We ran HSE06 on a neutral titanium vacancy (VTi) in Ti3TaC2 (space group R-3m) (24-atom cell, from the pure elements) (remark: doubtful: it includes the strain energy of another functional's geometry) and found that its defect formation energy is 4.33 eV.

We ran PBEsol on a neutral oxygen vacancy (VO) (next to 4 La) in La6IrO12 (space group R-3) (38-atom cell, from the pure elements) and found that its defect formation energy is 2.67 eV.

We ran LDA on a neutral native calcium interstitial (Ca_i) in CaSnBr4 (space group C2/m) (36-atom cell, from the pure elements) and found that its defect formation energy is -1.54 eV.

When a neutral aluminum vacancy (VAl) (site 1 of 4) in Ga4Al4As7Sb (space group Cm) (32-atom cell, from the pure elements) is calculated with GAM (remark: doubtful), the defect formation energy is 2.07 eV.

We ran PET-OMAD-S (machine-learned potential) on neutral antisite indium on the phosphorus sublattice (InP) (next to 1 Al, 1 Ga and 2 In) in InGaAlP3 (space group Pm) (24-atom cell, from the pure elements) and found that its defect formation energy is 2.92 eV.

When a neutral La interstitial in La8SiSb5 (space group I-4) (28-atom cell, from the pure elements) is calculated with PBEsol, the defect formation energy is 1.93 eV.

We ran PBEsol on a neutral Ir-on-W antisite (site 3 of 5) in W5MoIr5Cu (space group Pm) (24-atom cell, from the pure elements) and found that its defect formation energy is -0.10 eV.

We ran MACE-MPA-0 (machine-learned potential) on a neutral Si vacancy (site 1 of 3) in La2Rh3GaSi4 (space group P-4m2) (30-atom cell, from the pure elements) and found that its defect formation energy is 2.02 eV.

When a neutral interstitial carbon atom (C_i) in InAuCuBi (space group P3m1) (36-atom cell, from the pure elements) is calculated with r²SCAN+SOC (remark: doubtful: it includes the strain energy of another functional's geometry), the defect formation energy is 3.97 eV.

When a neutral silver vacancy (VAg) (site 3 of 7) in Ag14GaGe (space group Amm2) (32-atom cell, from the pure elements) is calculated with LDA (remark: doubtful: it includes the strain energy of another functional's geometry), the defect formation energy is 1.44 eV.

When a neutral Ba vacancy in Ba2PI (space group R-3m) (28-atom cell, from the pure elements) is calculated with PBEsol+D3 (remark: doubtful: it includes the strain energy of another functional's geometry), the defect formation energy is 4.87 eV.

We ran PBEsol on a neutral Ni vacancy (next to 4 Fe, 2 Ni, 2 Pd and 4 Pt) in Fe3Pt4PdNi4 (space group Pm) (24-atom cell, from the pure elements) and found that its defect formation energy is 1.58 eV.